Relaxed structures from a DFT study of these cases:
- C on O's site with added H near the interface of amorphous Al2O3 on bixbyite In2O3(001)
- C on O's site near the interface of amorphous Al2O3 on bixbyite In2O3(001)

They can include metastable forms and reference structures, such as a clean host or a free molecule. Learned potentials proposed many of the starting structures, and made any amorphous part.

A periodic cell (Al44CHIn48O137, charge +1), relaxed in r2SCAN:
231
Lattice="10.1571 0 0 0 10.1571 0 0 0 26.5713" pbc="T T T"
O 6.49 4.051 0.129
O 1.96 4.538 0.271
O 3.878 9.491 0.346
In 2.678 7.786 0.949
In 7.872 2.709 1.114
In 0.08 4.978 1.08
In 7.599 7.771 1.139
In 0.212 9.851 1.06
In 5.291 0.586 1.243
In 2.701 2.803 1.232
In 5.341 5.447 1.256
O 9.31 1.253 2.089
O 1.197 6.45 2.134
O 6.303 9.108 2.132
O 4.198 4.045 2.23
O 4 6.803 2.333
O 1.714 9.179 2.407
O 3.656 1.346 2.542
O 8.737 4.143 2.479
O 6.789 6.35 2.521
O 9.069 8.673 2.466
O 6.502 1.75 2.622
O 1.365 3.641 2.68
In 7.818 0.127 3.314
In 2.651 5.251 3.305
In 0.469 7.766 3.638
In 9.97 2.675 3.671
In 5.512 7.762 3.658
In 4.906 2.676 3.754
In 2.657 0.154 3.978
In 7.778 5.221 4.048
O 1.336 1.694 4.826
O 6.432 3.671 4.82
O 9.096 6.806 4.79
O 3.993 8.721 4.752
O 6.783 9.189 4.85
O 8.735 1.262 4.864
O 3.641 4.13 4.904
O 1.716 6.348 4.871
O 6.306 6.431 5.229
O 1.241 9.104 5.202
O 4.09 1.326 5.275
O 9.191 4.021 5.253
In 0.14 0.483 6.208
In 2.672 2.688 6.208
In 7.766 2.68 6.212
In 5.208 4.884 6.222
In 0.143 5.575 6.194
In 2.658 7.767 6.193
In 7.74 7.767 6.19
In 5.216 9.95 6.192
O 6.328 1.337 7.177
O 1.242 4.027 7.19
O 4.079 6.42 7.163
O 9.17 9.105 7.167
O 6.777 4.094 7.544
O 8.715 6.341 7.536
O 3.628 9.187 7.543
O 1.704 1.262 7.582
O 9.097 1.708 7.638
O 1.32 6.807 7.631
O 6.398 8.732 7.618
O 4.006 3.635 7.671
In 7.742 0.143 8.387
In 2.651 5.214 8.383
In 0.484 2.679 8.745
In 5.55 2.652 8.746
In 4.845 7.767 8.716
In 9.93 7.765 8.726
In 2.666 0.137 9.095
In 7.76 5.208 9.054
O 6.389 6.775 9.801
O 4.006 1.683 9.937
O 9.097 3.632 9.859
O 3.591 6.355 9.893
O 1.293 8.741 9.889
O 8.711 9.189 9.929
O 6.77 1.229 9.954
O 1.7 4.103 9.975
O 6.357 3.996 10.272
O 9.177 6.411 10.307
O 4.068 9.102 10.334
O 1.235 1.333 10.357
In 5.18 5.503 11.148
In 2.612 7.769 11.248
In 7.725 7.754 11.227
In 5.184 0.476 11.324
In 2.661 2.641 11.322
In 7.764 2.67 11.264
In 0.116 4.854 11.27
In 0.096 9.981 11.3
O 4.123 3.958 12.152
O 6.313 9.071 12.234
O 9.156 1.355 12.375
O 1.152 6.409 12.37
O 6.77 6.272 12.518
O 3.923 6.707 12.527
O 8.731 4.102 12.618
O 6.407 1.754 12.664
O 1.339 3.607 12.733
O 9.067 8.772 12.656
O 1.699 9.171 12.691
O 3.63 1.273 12.891
In 7.646 0.102 13.429
In 2.653 5.207 13.374
In 5.445 7.487 13.669
In 4.943 2.776 13.839
In 0.395 7.766 13.832
In 9.944 2.739 13.892
In 7.918 5.335 14.13
In 2.52 0.144 14.29
O 3.858 4.309 14.793
O 8.798 7.144 14.824
O 0.989 1.458 15.089
O 6.806 3.605 15.074
O 6.696 9.122 15.11
O 8.612 1.074 15.191
O 6.233 6.154 15.243
O 2.196 6.359 15.24
C 5.128 8.856 15.221
O 9.406 4.25 15.292
O 5.698 1.447 15.363
O 1.161 8.957 15.454
Al 7.258 2.04 15.824
H 5.063 8.085 15.999
Al 7.872 8.105 15.995
Al 10.112 0.191 16.11
O 3.204 1.053 16.233
Al 4.775 0.305 16.266
Al 6.103 4.755 16.257
Al 3.1 4.966 16.28
O 1.634 3.907 16.386
Al 1.866 2.129 16.738
Al 0.08 4.801 16.725
Al 1.69 7.306 16.702
O 9.107 9.062 16.906
O 4.674 4.125 17.108
O 0.119 6.534 17.159
O 7.502 4.923 17.421
O 6.997 7.649 17.427
O 0.598 1.109 17.543
O 7.368 2.106 17.588
O 2.869 6.144 17.645
O 5.551 10.028 17.745
O 1.462 8.525 18.032
O 9.813 3.964 18.312
O 2.484 2.81 18.441
Al 9.862 8.16 18.368
Al 8.043 3.52 18.457
Al 7.562 6.356 18.456
Al 4.204 3.271 18.578
Al 5.85 8.368 18.684
Al 6.571 0.893 18.801
O 4.133 8.033 18.995
Al 0.758 0.737 19.288
O 5.055 1.913 19.425
Al 1.131 3.614 19.372
Al 3.358 6.256 19.422
Al 2.589 8.751 19.382
O 6.219 6.67 19.488
O 8.914 6.974 19.453
O 9.75 9.561 19.613
O 6.967 3.98 19.749
O 4.312 4.629 19.663
O 6.857 9.467 19.666
O 2.468 0.313 19.756
O 7.771 1.521 20.078
O 0.324 2.227 20.174
O 1.917 4.907 20.263
O 2.09 7.351 20.306
Al 5.952 5.369 20.652
Al 8.277 9.855 20.71
Al 3.951 1.062 20.792
Al 6.491 2.628 20.945
O 4.281 6.304 21.241
Al 8.586 6.805 21.277
Al 3.694 4.287 21.435
O 3.107 2.522 21.509
Al 9.26 2.301 21.562
O 5.554 1.26 21.746
Al 1.674 6.2 21.666
O 5.451 3.987 21.805
O 7.323 5.714 21.779
O 7.935 8.393 21.824
O 3.746 9.532 21.77
O 9.2 0.571 22.032
O 10.067 6.134 22.011
O 7.765 2.984 22.134
Al 4.001 7.761 22.224
O 0.156 3.42 22.499
O 2.501 4.715 22.709
Al 1.833 2.889 22.823
O 1.51 1.008 22.946
O 2.405 7.397 22.872
Al 6.954 4.26 23.123
Al 2.947 0.029 23.209
Al 0.029 0.108 23.42
Al 9.964 4.975 23.419
Al 6.964 8.313 23.36
Al 5.752 1.211 23.493
O 5.236 7.773 23.504
O 0.116 8.6 23.96
O 6.925 10.046 23.981
O 4.128 0.944 24.128
O 6.172 2.76 24.175
O 8.445 4.69 24.195
O 6.131 5.42 24.187
O 7.961 7.39 24.453
O 1.662 3.184 24.602
O 0.86 5.908 24.57
Al 1.76 7.739 24.551
O 2.498 9.387 24.661
O 9.508 1.083 24.792
Al 4.841 6.389 24.906
Al 2.336 4.903 25.159
O 4.118 4.615 25.323
Al 7.498 5.813 25.285
Al 7.943 0.375 25.382
O 3.143 6.841 25.45
Al 9.461 7.789 25.402
Al 0.48 2.282 25.582
Al 5.275 3.296 25.586
Al 3.239 0.5 25.756
O 6.029 6.762 26.303
O 0.888 8.098 26.327
O 8.622 9.168 26.313
O 4.229 2.031 26.437
O 1.604 1.198 26.531
O 6.947 1.192 26.516
O 9.594 3.247 26.564
O 8.801 6.36 26.557

A periodic cell (Al44CHIn48O137, charge +2, net moment 1 μB), relaxed in r2SCAN:
231
Lattice="10.1571 0 0 0 10.1571 0 0 0 26.5713" pbc="T T T"
O 6.692 4.125 0.069
O 2.117 4.542 0.167
O 3.897 9.348 0.32
In 0.177 4.947 1.007
In 2.631 7.721 0.972
In 0.213 9.799 1.07
In 7.949 2.71 1.169
In 2.747 2.765 1.185
In 5.297 5.402 1.174
In 7.621 7.716 1.183
In 5.261 0.495 1.293
O 9.319 1.224 2.076
O 1.211 6.406 2.116
O 6.325 9.07 2.139
O 4.254 3.971 2.199
O 3.994 6.743 2.31
O 1.718 9.129 2.409
O 3.662 1.295 2.544
O 8.815 4.147 2.478
O 6.759 6.282 2.495
O 9.088 8.639 2.471
O 6.524 1.711 2.589
O 1.401 3.613 2.597
In 7.839 0.101 3.335
In 2.682 5.202 3.303
In 10.017 2.671 3.672
In 0.488 7.726 3.652
In 5.518 7.706 3.66
In 4.934 2.637 3.756
In 2.668 0.121 3.99
In 7.797 5.196 4.035
O 4.01 8.687 4.738
O 1.365 1.685 4.816
O 6.46 3.641 4.808
O 9.109 6.781 4.784
O 6.796 9.157 4.841
O 8.768 1.251 4.852
O 3.668 4.098 4.884
O 1.736 6.319 4.854
O 9.221 4.003 5.245
O 6.332 6.402 5.219
O 1.258 9.084 5.202
O 4.111 1.298 5.27
In 0.164 0.47 6.213
In 2.7 2.668 6.216
In 7.794 2.666 6.215
In 5.234 4.862 6.22
In 0.161 5.556 6.202
In 2.68 7.744 6.195
In 7.76 7.747 6.193
In 5.239 9.928 6.193
O 6.352 1.324 7.168
O 1.272 4.013 7.189
O 4.105 6.403 7.155
O 9.189 9.092 7.161
O 6.805 4.085 7.541
O 8.739 6.33 7.534
O 3.648 9.174 7.535
O 1.727 1.25 7.577
O 9.124 1.697 7.635
O 1.341 6.792 7.624
O 6.421 8.717 7.613
O 4.034 3.622 7.66
In 7.763 0.133 8.388
In 2.679 5.204 8.386
In 5.579 2.646 8.747
In 0.507 2.673 8.75
In 4.867 7.76 8.716
In 9.956 7.761 8.728
In 2.693 0.136 9.095
In 7.781 5.208 9.059
O 6.417 6.779 9.806
O 6.798 1.231 9.946
O 4.027 1.692 9.942
O 9.123 3.637 9.86
O 3.616 6.355 9.889
O 1.318 8.744 9.883
O 8.738 9.188 9.928
O 1.724 4.101 9.979
O 6.376 3.999 10.274
O 9.201 6.412 10.306
O 4.095 9.108 10.328
O 1.26 1.336 10.357
In 5.207 5.515 11.152
In 2.636 7.779 11.245
In 7.755 7.757 11.234
In 5.209 0.485 11.32
In 2.678 2.646 11.332
In 7.795 2.676 11.261
In 0.149 4.864 11.273
In 0.118 9.985 11.302
O 4.132 3.982 12.166
O 6.338 9.081 12.23
O 9.186 1.368 12.375
O 1.185 6.425 12.358
O 6.794 6.275 12.531
O 3.951 6.73 12.523
O 6.428 1.771 12.647
O 8.773 4.111 12.627
O 9.088 8.783 12.665
O 1.724 9.189 12.693
O 1.381 3.628 12.765
O 3.646 1.308 12.906
In 7.666 0.126 13.427
In 2.684 5.241 13.389
In 5.475 7.518 13.658
In 4.972 2.829 13.812
In 0.433 7.777 13.832
In 9.97 2.751 13.901
In 7.969 5.348 14.137
In 2.531 0.173 14.295
O 4.019 4.489 14.819
O 8.852 7.139 14.826
O 6.802 3.671 15.037
O 0.996 1.475 15.111
O 6.673 9.139 15.084
O 8.614 1.11 15.184
O 2.134 6.372 15.234
C 5.087 8.909 15.189
O 5.724 1.515 15.323
O 9.416 4.226 15.349
O 6.342 6.277 15.291
O 1.187 8.979 15.462
Al 7.282 2.111 15.809
Al 7.814 8.055 15.944
H 4.998 8.149 15.978
Al 10.097 0.2 16.113
Al 4.782 0.391 16.212
Al 6.043 4.804 16.2
O 3.214 1.129 16.263
Al 3.134 5.036 16.291
O 1.687 3.954 16.408
Al 1.702 7.369 16.693
Al 1.847 2.163 16.773
Al 0.111 4.821 16.758
O 9.07 9.048 16.854
O 4.668 4.154 17.152
O 0.163 6.548 17.219
O 7.463 4.954 17.389
O 6.963 7.719 17.437
O 0.557 1.138 17.554
O 7.384 2.173 17.577
O 3.042 6.302 17.592
O 5.613 10.143 17.662
O 1.391 8.589 18.011
Al 9.787 8.149 18.32
Al 8.033 3.593 18.448
O 9.819 4.013 18.368
Al 7.388 6.359 18.432
O 2.423 2.849 18.505
Al 4.149 3.307 18.608
Al 5.834 8.549 18.562
Al 6.573 0.976 18.776
O 4.147 8.285 18.963
Al 0.691 0.744 19.295
Al 3.793 6.47 19.319
O 5.891 6.563 19.299
Al 2.527 8.792 19.325
O 5.024 1.942 19.426
O 8.735 6.981 19.436
Al 1.095 3.611 19.491
O 6.817 9.513 19.648
O 9.693 9.548 19.612
O 6.922 4.027 19.738
O 4.173 4.644 19.725
O 2.396 0.326 19.774
O 7.733 1.548 20.074
O 2.171 7.271 20.127
O 0.26 2.214 20.223
O 1.797 4.737 20.657
Al 5.865 5.348 20.659
Al 8.227 9.903 20.697
Al 3.914 1.053 20.78
Al 6.466 2.639 20.93
O 4.344 6.381 21.24
Al 8.473 6.836 21.255
O 3.062 2.459 21.537
Al 3.584 4.255 21.504
Al 1.514 6.33 21.462
Al 9.261 2.328 21.638
O 5.537 1.243 21.729
O 5.401 3.97 21.801
O 7.181 5.8 21.786
O 7.888 8.435 21.813
O 3.7 9.519 21.764
O 9.957 6.164 21.964
O 9.133 0.589 22.059
O 7.752 3.06 22.1
Al 3.951 7.771 22.215
O 0.176 3.406 22.619
O 2.31 7.332 22.752
Al 1.867 2.816 22.929
O 1.457 0.943 22.976
Al 6.826 4.244 23.12
O 2.792 4.485 23.089
Al 2.905 10.154 23.203
Al 10.124 0.069 23.424
Al 9.871 4.986 23.399
Al 6.972 8.345 23.355
Al 5.705 1.179 23.465
O 5.22 7.857 23.499
O 0.052 8.553 23.954
O 6.9 10.05 24.002
O 4.098 0.883 24.137
O 6.164 2.724 24.139
O 8.314 4.72 24.152
O 5.907 5.36 24.27
O 0.846 5.825 24.508
O 7.863 7.34 24.469
Al 1.706 7.615 24.492
O 2.521 9.246 24.615
O 1.726 3.005 24.701
O 9.479 1.043 24.816
Al 4.909 6.693 24.882
Al 2.46 4.787 24.956
O 3.177 6.675 25.263
Al 7.898 0.401 25.403
Al 7.421 5.708 25.386
Al 9.387 7.768 25.401
Al 0.497 2.174 25.611
O 4.28 4.383 25.612
Al 5.525 3.013 25.744
Al 3.233 0.371 25.752
O 6.019 6.815 26.319
O 0.876 8.009 26.289
O 8.567 9.175 26.329
O 6.863 1.366 26.422
O 4.265 1.877 26.48
O 8.793 6.331 26.549
O 1.61 1.065 26.552
O 9.659 3.217 26.563

A periodic cell (Al44CHIn48O137, charge +2, net moment 1 μB), relaxed in r2SCAN:
231
Lattice="10.1571 0 0 0 10.1571 0 0 0 26.5713" pbc="T T T"
O 6.709 4.13 0.061
O 2.128 4.548 0.163
O 3.901 9.347 0.319
In 0.188 4.951 1.004
In 2.633 7.728 0.978
In 0.215 9.799 1.073
In 7.957 2.72 1.171
In 2.756 2.771 1.18
In 5.301 5.407 1.167
In 7.627 7.715 1.179
In 5.26 0.501 1.296
O 9.323 1.232 2.071
O 1.213 6.415 2.116
O 6.333 9.078 2.13
O 4.261 3.977 2.193
O 4 6.75 2.305
O 1.723 9.138 2.408
O 3.666 1.306 2.54
O 8.82 4.161 2.475
O 6.761 6.291 2.491
O 9.091 8.645 2.467
O 6.526 1.724 2.586
O 1.407 3.625 2.588
In 7.845 0.116 3.331
In 2.686 5.216 3.3
In 10.021 2.691 3.67
In 0.494 7.74 3.654
In 5.519 7.724 3.655
In 4.942 2.656 3.755
In 2.669 0.142 3.989
In 7.804 5.218 4.034
O 4.013 8.709 4.728
O 8.768 1.278 4.844
O 1.371 1.712 4.807
O 6.464 3.67 4.806
O 9.111 6.803 4.783
O 6.796 9.181 4.833
O 3.677 4.127 4.879
O 1.745 6.341 4.851
O 9.228 4.029 5.242
O 6.333 6.429 5.216
O 1.26 9.108 5.196
O 4.112 1.327 5.263
In 0.167 0.5 6.205
In 2.706 2.703 6.214
In 7.795 2.699 6.211
In 5.237 4.897 6.222
In 0.168 5.582 6.205
In 2.685 7.771 6.193
In 7.762 7.777 6.191
In 5.242 9.961 6.187
O 9.187 9.126 7.143
O 6.346 1.368 7.161
O 1.285 4.051 7.189
O 4.114 6.441 7.177
O 6.814 4.129 7.544
O 8.741 6.362 7.533
O 3.651 9.209 7.514
O 1.727 1.289 7.556
O 9.126 1.737 7.624
O 1.348 6.816 7.617
O 6.42 8.753 7.604
O 4.039 3.67 7.656
In 7.756 0.18 8.369
In 2.696 5.254 8.406
In 0.502 2.723 8.734
In 4.867 7.807 8.722
In 9.957 7.794 8.717
In 5.593 2.717 8.755
In 2.69 0.174 9.069
In 7.779 5.258 9.07
O 6.419 6.838 9.812
O 1.333 8.769 9.831
O 6.813 1.303 9.936
O 4.03 1.752 9.907
O 9.128 3.684 9.865
O 8.72 9.231 9.892
O 1.719 4.167 9.974
O 3.639 6.395 9.95
O 1.258 1.389 10.314
O 6.378 4.085 10.304
O 9.197 6.462 10.312
O 4.097 9.17 10.294
In 7.714 7.821 11.228
In 0.105 10.025 11.223
In 5.209 0.556 11.291
In 2.68 2.712 11.282
In 7.802 2.74 11.271
In 0.135 4.918 11.282
In 5.263 5.642 11.253
In 2.679 7.838 11.259
O 4.156 4.061 12.163
O 6.277 9.164 12.214
O 9.224 1.412 12.385
O 1.21 6.453 12.396
O 1.669 9.232 12.545
O 6.441 1.837 12.639
O 6.796 6.417 12.608
O 9.065 8.8 12.57
O 1.367 3.667 12.727
O 8.762 4.164 12.652
O 4.004 6.875 12.674
O 3.615 1.404 12.817
In 2.728 5.257 13.299
In 7.713 0.165 13.377
In 4.953 2.84 13.801
In 0.347 7.857 13.775
In 9.99 2.811 13.935
In 5.534 7.785 13.903
In 2.396 0.245 14.124
In 7.902 5.386 14.145
O 3.804 4.411 14.83
O 8.941 7.044 14.927
H 2.896 7.461 14.945
O 7.002 9.05 14.854
C 4.056 9.165 15.04
O 6.723 3.626 15.063
O 8.676 1.25 15.199
O 5.676 1.365 15.229
O 1.196 1.704 15.213
O 2.166 6.855 15.213
O 0.845 9.325 15.168
O 6.152 6.199 15.272
O 9.361 4.235 15.377
Al 7.202 2.047 15.78
Al 7.988 8.156 15.945
Al 10.054 0.34 16.116
Al 4.606 0.498 16.295
Al 6.1 4.786 16.268
Al 3.246 4.832 16.432
O 1.629 4.107 16.491
Al 10.143 4.803 16.825
O 3.507 1.715 16.907
Al 1.828 2.289 16.884
Al 1.744 7.186 16.957
O 9.102 9.145 16.953
O 4.731 4.129 17.191
O 0.16 6.513 17.299
O 7.025 7.67 17.348
O 7.524 4.918 17.4
O 0.555 1.188 17.592
O 7.294 2.123 17.551
O 3.078 6.189 17.606
O 5.612 10.038 17.561
O 1.441 8.596 17.963
O 9.746 3.993 18.436
Al 7.451 6.358 18.402
Al 9.795 8.232 18.367
Al 4.065 3.084 18.515
Al 7.99 3.501 18.463
Al 5.844 8.47 18.464
O 2.276 2.966 18.623
Al 6.526 0.887 18.739
O 4.157 8.213 18.928
O 5.911 6.487 19.22
Al 0.713 0.797 19.333
Al 3.835 6.389 19.333
Al 2.563 8.788 19.325
O 4.998 1.823 19.436
O 8.749 7.017 19.442
Al 1.001 3.667 19.597
O 6.833 9.427 19.573
O 6.893 3.944 19.73
O 4.172 4.525 19.687
O 9.742 9.569 19.654
O 2.409 0.319 19.77
O 7.686 1.478 20.032
O 2.146 7.262 20.092
O 0.221 2.222 20.293
Al 5.872 5.258 20.596
O 1.785 4.757 20.731
Al 8.207 9.895 20.679
Al 3.926 1.014 20.8
Al 6.464 2.574 20.925
O 4.353 6.348 21.182
Al 8.45 6.834 21.254
Al 3.585 4.205 21.482
Al 1.494 6.362 21.461
O 3.062 2.414 21.551
O 5.549 1.192 21.747
Al 9.283 2.309 21.73
O 7.173 5.761 21.731
O 3.695 9.481 21.75
O 5.405 3.926 21.794
O 7.859 8.431 21.805
O 9.94 6.173 21.967
O 9.108 0.565 22.079
O 7.752 3.025 22.09
Al 3.973 7.731 22.191
O 0.197 3.397 22.672
O 2.329 7.317 22.741
O 1.452 0.915 22.976
Al 1.901 2.794 22.959
Al 6.818 4.225 23.1
O 2.848 4.433 23.108
Al 2.901 10.117 23.198
Al 10.121 0.043 23.429
Al 9.876 4.989 23.404
Al 6.97 8.344 23.361
Al 5.701 1.163 23.483
O 5.226 7.832 23.48
O 0.059 8.528 23.948
O 6.893 10.037 24.024
O 4.087 0.863 24.129
O 6.165 2.711 24.14
O 8.311 4.713 24.132
O 5.912 5.347 24.257
O 0.867 5.809 24.495
O 7.869 7.33 24.458
Al 1.716 7.593 24.497
O 2.522 9.225 24.619
O 1.757 2.973 24.727
O 9.482 1.033 24.816
Al 4.915 6.675 24.874
Al 2.488 4.768 24.952
O 3.188 6.658 25.248
Al 7.9 0.399 25.411
Al 7.424 5.694 25.379
Al 9.39 7.76 25.4
Al 0.503 2.163 25.617
O 4.301 4.383 25.629
Al 3.23 0.364 25.75
Al 5.541 3.006 25.75
O 6.026 6.811 26.307
O 0.881 7.992 26.285
O 8.572 9.169 26.325
O 6.868 1.375 26.424
O 4.268 1.871 26.471
O 8.797 6.325 26.54
O 1.608 1.049 26.557
O 9.667 3.22 26.556

A periodic cell (Al44CHIn48O137, charge +2, net moment 1 μB), relaxed in r2SCAN:
231
Lattice="10.1571 0 0 0 10.1571 0 0 0 26.5713" pbc="T T T"
O 6.702 4.126 0.061
O 2.127 4.548 0.168
O 3.905 9.354 0.319
In 0.187 4.953 0.996
In 2.642 7.722 0.963
In 0.22 9.792 1.064
In 7.958 2.714 1.159
In 2.755 2.768 1.178
In 5.299 5.403 1.162
In 7.624 7.713 1.174
In 5.27 0.503 1.284
O 9.327 1.224 2.069
O 1.218 6.407 2.12
O 6.331 9.074 2.134
O 4.26 3.976 2.2
O 4.001 6.748 2.307
O 1.727 9.13 2.41
O 3.674 1.3 2.543
O 8.823 4.15 2.473
O 6.762 6.284 2.493
O 9.093 8.637 2.469
O 6.533 1.718 2.588
O 1.413 3.617 2.596
In 7.847 0.105 3.323
In 2.69 5.209 3.297
In 5.52 7.713 3.65
In 10.026 2.675 3.659
In 0.499 7.732 3.65
In 4.946 2.646 3.751
In 2.677 0.128 3.985
In 7.807 5.204 4.028
O 4.018 8.689 4.745
O 8.775 1.258 4.842
O 1.375 1.695 4.807
O 6.467 3.657 4.807
O 9.119 6.785 4.782
O 6.802 9.166 4.834
O 3.682 4.119 4.888
O 1.755 6.33 4.863
O 9.235 4.011 5.24
O 6.33 6.415 5.223
O 1.271 9.089 5.205
O 4.119 1.312 5.268
In 0.172 0.481 6.199
In 2.71 2.689 6.207
In 7.804 2.677 6.198
In 5.24 4.881 6.227
In 0.181 5.561 6.198
In 2.69 7.753 6.208
In 7.767 7.759 6.181
In 5.247 9.938 6.184
O 9.193 9.103 7.145
O 6.359 1.339 7.155
O 1.294 4.033 7.194
O 4.12 6.419 7.227
O 6.82 4.098 7.536
O 8.753 6.338 7.524
O 3.663 9.188 7.535
O 1.736 1.269 7.555
O 9.132 1.712 7.623
O 1.362 6.793 7.645
O 6.428 8.728 7.61
O 4.045 3.65 7.665
In 7.766 0.151 8.368
In 2.706 5.229 8.428
In 0.513 2.692 8.728
In 5.599 2.666 8.734
In 4.883 7.796 8.744
In 9.945 7.767 8.714
In 7.802 5.216 9.046
In 2.699 0.166 9.072
O 6.431 6.793 9.805
O 1.316 8.764 9.822
O 6.813 1.255 9.938
O 4.04 1.727 9.909
O 9.135 3.643 9.858
O 8.718 9.196 9.902
O 1.722 4.141 9.976
O 3.666 6.366 10.04
O 1.267 1.362 10.322
O 6.403 4.016 10.271
O 9.186 6.424 10.313
O 4.082 9.134 10.324
In 5.311 5.535 11.2
In 2.608 7.81 11.214
In 7.72 7.786 11.242
In 0.101 10.003 11.235
In 5.211 0.529 11.311
In 2.692 2.698 11.287
In 7.812 2.691 11.266
In 0.118 4.866 11.283
O 4.117 4.122 12.166
O 6.308 9.142 12.232
O 1.216 6.41 12.337
O 9.225 1.381 12.377
O 6.44 1.823 12.641
O 8.738 4.129 12.65
O 6.706 6.383 12.598
O 9.095 8.755 12.588
O 1.65 9.192 12.591
O 1.325 3.593 12.727
O 3.636 1.387 12.791
O 3.813 7.046 12.924
In 7.738 0.155 13.387
In 2.62 5.17 13.4
H 3.35 7.476 13.67
In 4.957 2.803 13.837
In 0.376 7.761 13.785
In 9.987 2.744 13.977
In 5.666 7.797 13.986
In 2.499 0.154 14.137
In 7.885 5.316 14.167
O 3.786 4.256 14.815
O 8.923 7.004 14.881
O 7.111 9.05 14.886
C 4.178 9.177 15.013
O 6.723 3.578 15.098
O 8.738 1.204 15.199
O 5.728 1.287 15.231
O 1.208 1.498 15.189
O 6.151 6.146 15.249
O 2.19 6.417 15.213
O 9.374 4.213 15.37
O 1.08 8.983 15.393
Al 7.246 1.996 15.798
Al 8.064 8.129 15.981
Al 0.029 0.233 16.146
Al 4.653 0.463 16.34
Al 6.061 4.76 16.288
Al 3.11 5.021 16.301
O 1.613 4.018 16.469
Al 1.684 7.356 16.687
Al 0.034 4.832 16.802
O 3.538 1.685 16.882
Al 1.873 2.267 16.896
O 9.161 9.128 16.961
O 4.634 4.236 17.155
O 0.132 6.572 17.239
O 7.07 7.652 17.346
O 7.507 4.901 17.389
O 0.597 1.171 17.59
O 7.308 2.1 17.561
O 2.941 6.27 17.61
O 5.619 9.985 17.615
O 1.454 8.615 17.969
O 9.754 4.023 18.422
Al 7.53 6.343 18.398
Al 9.862 8.188 18.393
Al 4.066 3.154 18.478
Al 8 3.5 18.456
Al 5.875 8.39 18.541
O 2.293 2.948 18.631
Al 6.528 0.869 18.763
O 4.165 8.167 18.977
Al 0.73 0.792 19.337
Al 3.639 6.377 19.321
O 6.052 6.565 19.289
Al 2.575 8.794 19.307
O 5.006 1.869 19.416
O 8.818 6.995 19.461
Al 1.009 3.674 19.575
O 6.854 9.423 19.603
O 6.902 3.967 19.721
O 4.17 4.571 19.659
O 9.759 9.568 19.662
O 2.431 0.327 19.77
O 7.694 1.488 20.042
O 2.092 7.303 20.122
O 0.223 2.231 20.278
Al 5.862 5.304 20.574
O 1.79 4.789 20.701
Al 8.231 9.892 20.683
Al 3.919 1.047 20.779
Al 6.455 2.599 20.905
O 4.309 6.345 21.169
Al 8.448 6.824 21.258
O 3.058 2.445 21.544
Al 3.587 4.242 21.475
Al 1.477 6.373 21.483
O 5.537 1.217 21.732
Al 9.27 2.317 21.707
O 5.397 3.951 21.773
O 7.162 5.763 21.76
O 7.88 8.426 21.815
O 3.702 9.493 21.755
O 9.932 6.168 21.993
O 9.115 0.575 22.082
O 7.744 3.037 22.082
Al 3.965 7.741 22.175
O 0.19 3.4 22.662
O 2.328 7.324 22.758
Al 1.897 2.806 22.946
O 1.46 0.925 22.976
Al 6.816 4.25 23.076
O 2.83 4.458 23.102
Al 2.91 10.127 23.197
Al 10.129 0.051 23.426
Al 9.872 4.984 23.414
Al 6.969 8.342 23.353
Al 5.704 1.174 23.465
O 5.222 7.829 23.471
O 0.06 8.534 23.954
O 6.892 10.04 24.013
O 4.097 0.869 24.133
O 6.162 2.721 24.13
O 8.306 4.712 24.139
O 5.904 5.351 24.261
O 0.86 5.814 24.512
O 7.862 7.333 24.465
Al 1.714 7.608 24.499
O 2.518 9.241 24.623
O 1.754 2.983 24.721
O 9.487 1.03 24.821
Al 4.909 6.685 24.873
Al 2.478 4.773 24.952
O 3.183 6.68 25.275
Al 7.901 0.394 25.401
Al 7.42 5.696 25.376
Al 9.387 7.76 25.397
Al 0.506 2.164 25.612
O 4.296 4.399 25.621
Al 3.236 0.371 25.746
Al 5.529 3.022 25.731
O 6.021 6.813 26.311
O 0.875 8.002 26.295
O 8.569 9.166 26.326
O 6.874 1.363 26.424
O 4.272 1.882 26.472
O 8.796 6.323 26.543
O 1.615 1.058 26.561
O 9.67 3.218 26.556
